Calculated properties

GdIr2Si2 in I4/mmm, biaxially strained by +2% in the (001) plane by HSEsol → atomic volume 16.6 Å^3/atom
O6SnSrTe in P312 by PET-OMAD-S (machine-learned potential) → atomic volume 14.9 Å^3/atom
BaIr2Pd in R3m by MACE-MPA-0 (machine-learned potential) → atomic volume 24.1 Å^3/atom
Fe2LaSi in C2/m by hybrid DFT (HSE06) (remark: doubtful) → atomic volume 19.9 Å^3/atom
BeMg3TeS3 in R3m by PET-MAD-S 1.6 (machine-learned potential) → atomic volume 22.7 Å^3/atom
Al4ScZr in F-43m by DFT (r2SCAN) → atomic volume 17.7 Å^3/atom
MoS3SeW in P3m1, +2.4% [0001] uniaxial strain by GFN1-xTB (tight binding) (remark: doubtful: it relaxed to a cell whose proportions differ from the given one's by over 8%) → atomic volume 18.1 Å^3/atom
GeSi3C3Sn in Cm, +1% biaxial strain in the (010) plane by DFT-PBEsol → atomic volume 14.0 Å^3/atom
CdMg2O4Zn in P-4m2 by DFT (r2SCAN) → atomic volume 12.8 Å^3/atom
LuWO4 in P2/c, at 20 GPa by r2SCAN+SOC → atomic volume 10.7 Å^3/atom
AsGa2In2Sb3 in Pmm2, biaxially strained by +2% in the (100) plane by SG4 → atomic volume 30.6 Å^3/atom
Bi2La2PSbY2 in P2/m, biaxially strained by -1.2% in the (100) plane by DFT-PBEsol → atomic volume 29.8 Å^3/atom
HgNbRh2 in I4/mmm by SevenNet-l3i5 (machine-learned potential) (remark: doubtful: it relaxed to a cell whose proportions differ from the given one's by over 8%) → atomic volume 16.5 Å^3/atom
Mg3O4Zn in C2/m, at 3 GPa by PET-OMat-S (machine-learned potential) → atomic volume 9.6 Å^3/atom
Mg2Sc2N2SO in I4/mmm by MACE-MPA-0 (machine-learned potential) → atomic volume 12.2 Å^3/atom
Bi2Sb2SeTe5 in C2/m by r2SCAN+D4 → atomic volume 33.4 Å^3/atom